{"compound": "ordered BTa0.5Nb0.5O4", "space_group": "I-4m2, #119", "method": "LDA", "formation energy [eV/atom]": -3.10}
{"compound": "Na2Mg2CS", "space_group": "P4mm, #99", "method": "HSE06@PBE", "theoretical smallest direct gap [eV]": 1.633}
{"compound": "Ta3VO10", "space_group": "Amm2, #38", "method": "GGA-PBEsol", "formation energy [eV/atom]": -2.65}
{"compound": "ordered Al0.75Ga0.25P", "space_group": "P-43m, #215", "system": "-1.6% biaxial strain in the (111) plane", "method": "r2SCAN+D4", "theoretical smallest direct gap [eV]": 1.770}